Simulation summary

Crystal, System, Functional, Remark, Result
fluorinated silicate glass (SiOF) containing 7 at.% F (Si36F8O68 cell), "one Xe atom, saddle point at one simulation cell's bottleneck, Si11O11 ring, centered 1.55 Å from the closest atom of the pristine glass, closest contact Xe···F = 2.80 Å", r²SCAN+rVV10, the glass is a bond-switching model, highest harmonic normal-mode frequency of the gas species with the glass network fixed 150 cm-1; 2nd highest harmonic frequency of the guest (host atoms fixed) 90 cm-1
hydrogenated amorphous silicon carbonitride (SiCN:H) with 21% H (modelled as Si46N32C26H28), "one H2 molecule, at one cell's lowest site, centred 2.6 Å from the nearest atom of the undisturbed glass, closest contact H to H 2.51 Å, at rest", r²SCAN+rVV10, "the glass is a bond-switching model; for the intact gas, which may also react with the glass", "highest harmonic normal-mode frequency of the gas species with the glass network fixed 4290 cm-1; 2nd highest harmonic frequency of the guest (host atoms fixed) 380 cm-1; harmonic wavenumber ν̃ of the 3rd highest guest mode in a rigid glass matrix 300 cm-1; ω_harm of the guest (4th highest mode, fixed host) 240 cm-1; ω_harm of the guest (5th highest mode, fixed host) 170 cm-1; ω_harm of the guest (6th highest mode, fixed host) 140 cm-1"
phosphosilicate glass with one P to eight Si (modelled as Si32P4O74), "one NO molecule, at one cell's bottleneck, in a ring of 9 Si, 1 P and 10 O atoms, centred 1.48 Å from the nearest atom of the undisturbed glass, closest contact N to O 2.53 Å, at the transition state", r²SCAN+rVV10, the glass is a bond-switching model; the search can miss sites where the gas takes an electron or reacts, "highest harmonic normal-mode frequency of the gas species with the glass network fixed 1990 cm-1; 2nd highest harmonic frequency of the guest (host atoms fixed) 250 cm-1; harmonic wavenumber ν̃ of the 3rd highest guest mode in a rigid glass matrix 240 cm-1; ω_harm of the guest (4th highest mode, fixed host) 230 cm-1; ω_harm of the guest (5th highest mode, fixed host) 150 cm-1"
hydrogenated a-C containing 36 atom % H (C96H54 supercell), "one NH3 molecule, transition structure at the limiting constriction of one cell, ring size 26 (all C), centered 1.48 Å from the closest atom of the pristine network, guest–host d_min = 1.78 Å for N···H", r²SCAN+rVV10, "the glass is a bond-switching model; for the intact gas, which may also react with the glass", "ω_harm of the guest (7th highest mode, fixed host) 610 cm-1; ω_harm of the guest (8th highest mode, fixed host) 530 cm-1; ω_harm of the guest (9th highest mode, fixed host) 520 cm-1; ω_harm of the guest (10th highest mode, fixed host) 450 cm-1; ω_harm of the guest (11th highest mode, fixed host) 310 cm-1"
amorphous SiBCN with 8% H (modelled as Si28B24N54C8H10), "one H2 molecule, at one cell's bottleneck, in a ring of 3 Si, 4 B, 1 C and 6 N atoms, centred 1.54 Å from the nearest atom of the undisturbed glass, closest contact H to H 1.79 Å, at the transition state", r²SCAN+rVV10, "the glass is a bond-switching model; for the intact gas, which may also react with the glass", "highest harmonic normal-mode frequency of the gas species with the glass network fixed 4390 cm-1; 2nd highest harmonic frequency of the guest (host atoms fixed) 870 cm-1; harmonic wavenumber ν̃ of the 3rd highest guest mode in a rigid glass matrix 610 cm-1; ω_harm of the guest (4th highest mode, fixed host) 480 cm-1; ω_harm of the guest (5th highest mode, fixed host) 380 cm-1"
SiO2 in non-crystalline form, "one CO molecule, guest at the saddle point in one glass model's migration bottleneck, inside a ring with 7 Si and 7 O members, centred 2.09 Å from the nearest atom before gas insertion, tightest contact C to O 2.57 Å", r²SCAN+rVV10, a learned potential made the glass, "highest harmonic normal-mode frequency of the gas species with the glass network fixed 2140 cm-1; 2nd highest harmonic frequency of the guest (host atoms fixed) 270 cm-1; harmonic wavenumber ν̃ of the 3rd highest guest mode in a rigid glass matrix 240 cm-1; ω_harm of the guest (4th highest mode, fixed host) 180 cm-1; ω_harm of the guest (5th highest mode, fixed host) 180 cm-1"
organosilicate glass (SiCOH) with CH2 as a quarter of its bridges (modelled as Si32C16O48H32), "one NO molecule, at one cell's bottleneck, in a ring of 8 Si, 2 C and 6 O atoms, centred 1.35 Å from the nearest atom of the undisturbed glass, closest contact O to H 2.33 Å, at the transition state", r²SCAN+rVV10, the glass is a bond-switching model; the search can miss sites where the gas takes an electron or reacts, "highest harmonic normal-mode frequency of the gas species with the glass network fixed 1940 cm-1; 2nd highest harmonic frequency of the guest (host atoms fixed) 280 cm-1; harmonic wavenumber ν̃ of the 3rd highest guest mode in a rigid glass matrix 210 cm-1; ω_harm of the guest (4th highest mode, fixed host) 160 cm-1; ω_harm of the guest (5th highest mode, fixed host) 110 cm-1"
a-Si:H with C_H = 10 at.% (simulation cell: H12Si108), "one CO2 molecule, most favorable site in one cell, center to nearest glass atom 2.53 Å before insertion, shortest contact after insertion 2.52 Å for O–H, no thermal motion", r²SCAN+rVV10, "a learned potential made the glass; for the intact gas, which may also react with the glass", "ω_harm of the guest (7th highest mode, fixed host) 100 cm-1; ω_harm of the guest (8th highest mode, fixed host) 90 cm-1; ω_harm of the guest (9th highest mode, fixed host) 70 cm-1"
Si2N2O in non-crystalline form, "one Ne atom, TS geometry, bottleneck site of one supercell, within a ring formed by 7 Si, 6 N and 1 O atoms, centred 1.86 Å from the closest atom of the undistorted network, shortest contact Ne···O = 2.14 Å", r²SCAN+rVV10, a learned potential made the glass, highest harmonic normal-mode frequency of the gas species with the glass network fixed 450 cm-1; 2nd highest harmonic frequency of the guest (host atoms fixed) 280 cm-1
non-crystalline SiC hydrogenated to 42 at.% H (cell formula Si40C44H60), "one NH3 molecule, saddle point at one cell's diffusion bottleneck, centred 1.47 Å from the closest atom of the pristine glass, with a shortest contact of 1.58 Å (H–H)", r²SCAN+rVV10, the glass is a bond-switching model; a lower path may be missing, "ω_harm of the guest (7th highest mode, fixed host) 520 cm-1; ω_harm of the guest (8th highest mode, fixed host) 450 cm-1; ω_harm of the guest (9th highest mode, fixed host) 380 cm-1; ω_harm of the guest (10th highest mode, fixed host) 330 cm-1; ω_harm of the guest (11th highest mode, fixed host) 200 cm-1"
"amorphous SiOC (9 at.% C, no H, modeled as Si42C10O64)", "one CH4 molecule, TS geometry, bottleneck site of one supercell, within a ring formed by 10 Si, 1 C and 9 O atoms, centred 2.34 Å from the closest atom of the undistorted network, shortest contact H···O = 2.04 Å", r²SCAN+rVV10, the glass is a bond-switching model, "highest harmonic normal-mode frequency of the gas species with the glass network fixed 3270 cm-1; 2nd highest harmonic frequency of the guest (host atoms fixed) 3170 cm-1; harmonic wavenumber ν̃ of the 3rd highest guest mode in a rigid glass matrix 3170 cm-1; ω_harm of the guest (4th highest mode, fixed host) 3050 cm-1; ω_harm of the guest (5th highest mode, fixed host) 1590 cm-1; ω_harm of the guest (6th highest mode, fixed host) 1550 cm-1"
amorphous organosilicate dielectric (SiCOH) averaging 0.67 methyl groups per silicon atom (simulated as Si27C18O45H54), "one CO molecule, most favorable site in one cell, center to nearest glass atom 3.08 Å before insertion, shortest contact after insertion 2.95 Å for O–H, no thermal motion", r²SCAN+rVV10, the glass is a bond-switching model, "highest harmonic normal-mode frequency of the gas species with the glass network fixed 2180 cm-1; 2nd highest harmonic frequency of the guest (host atoms fixed) 80 cm-1; harmonic wavenumber ν̃ of the 3rd highest guest mode in a rigid glass matrix 50 cm-1; ω_harm of the guest (4th highest mode, fixed host) 40 cm-1; ω_harm of the guest (5th highest mode, fixed host) 40 cm-1"
amorphous SiO2 network averaging 1/6 OH group per Si atom (model stoichiometry Si36O75H6), "one CO molecule, saddle point at a single cell's diffusion bottleneck, whose center is 2.33 Å from the closest atom of the guest-free glass, closest contact d(C–O) = 2.58 Å", r²SCAN+rVV10, the glass is a bond-switching model; what the saddle joins is unconfirmed, "highest harmonic normal-mode frequency of the gas species with the glass network fixed 2160 cm-1; 2nd highest harmonic frequency of the guest (host atoms fixed) 310 cm-1; harmonic wavenumber ν̃ of the 3rd highest guest mode in a rigid glass matrix 240 cm-1; ω_harm of the guest (4th highest mode, fixed host) 160 cm-1; ω_harm of the guest (5th highest mode, fixed host) 90 cm-1"
amorphous organosilicate dielectric (SiCOH) containing one -CH3 group per silicon atom (simulated as Si22C22O33H66), "one He atom, most favorable site in one cell, center to nearest glass atom 2.59 Å before insertion, shortest contact after insertion 2.67 Å for He–H, no thermal motion", r²SCAN+rVV10, the glass is a bond-switching model, highest harmonic normal-mode frequency of the gas species with the glass network fixed 110 cm-1; 2nd highest harmonic frequency of the guest (host atoms fixed) 90 cm-1; harmonic wavenumber ν̃ of the 3rd highest guest mode in a rigid glass matrix 60 cm-1
amorphous Ta2O5, "one H2O molecule, at one cell's bottleneck, in a ring of 6 Ta and 6 O atoms, centred 2.34 Å from the nearest atom of the undisturbed glass, closest contact H to O 1.69 Å, at the transition state", r²SCAN+rVV10, "a learned potential made the glass; for the intact gas, which may also react with the glass", "highest harmonic normal-mode frequency of the gas species with the glass network fixed 3770 cm-1; 2nd highest harmonic frequency of the guest (host atoms fixed) 3540 cm-1; harmonic wavenumber ν̃ of the 3rd highest guest mode in a rigid glass matrix 1590 cm-1; ω_harm of the guest (4th highest mode, fixed host) 600 cm-1; ω_harm of the guest (5th highest mode, fixed host) 530 cm-1; ω_harm of the guest (6th highest mode, fixed host) 430 cm-1"
hydrogenated amorphous silicon nitride (SiN:H) with 20% H (modelled as Si44N62H26), "one N2 molecule, at one cell's bottleneck, in a ring of 6 Si and 6 N atoms, centred 1.07 Å from the nearest atom of the undisturbed glass, closest contact N to H 2.14 Å, at the transition state", r²SCAN+rVV10, "the glass is a bond-switching model; for the intact gas, which may also react with the glass", "highest harmonic normal-mode frequency of the gas species with the glass network fixed 2350 cm-1; 2nd highest harmonic frequency of the guest (host atoms fixed) 400 cm-1; harmonic wavenumber ν̃ of the 3rd highest guest mode in a rigid glass matrix 350 cm-1; ω_harm of the guest (4th highest mode, fixed host) 260 cm-1; ω_harm of the guest (5th highest mode, fixed host) 160 cm-1"